Calculated properties

Calculations on ordered AuGa1.5Al0.5 in P-4m2 with r2SCAN yield an energy width ΔE of the hyperbolic window of 0.00 eV and an absorptive part ε2 of the interband dielectric function averaged from 800 to 2500 nm of 26.